DFT results

Fe_Ga with added H near the a-SiO2/a-InGaZnO4 interface, at a depth of 2.6 Å in amorphous InGaZnO4 from interface 1 by TASK (remark: one site in one model; one charge is only metastable; the glass itself may hold the carrier; includes a wider rearrangement of the stack; not checked against measurements) → thermodynamic charge-state transition energy (+3/+2) measured from the valence band top of amorphous InGaZnO4 -0.10 eV, thermodynamic charge-state transition energy (+3/+1) measured from the valence band top of amorphous InGaZnO4 -0.32 eV, thermodynamic charge-state transition energy (+2/+1) measured from the valence band top of amorphous InGaZnO4 -0.54 eV
V_O with added N near the a-Al2O3/a-InGaZnO4 interface, at a depth of 1.5 Å in amorphous InGaZnO4 from interface 1 by HSE06 (remark: one site in one model; the passivant doesn't stay bonded at the defect; the defect moves or rebonds away from this site; a nearby site is lower; a lower state of another sort isn't counted; includes a wider rearrangement of the stack; its depth differs with its charge; this method missed its lab check) → thermodynamic charge-state transition energy (+5/+4) measured from the valence band top of amorphous InGaZnO4 1.59 eV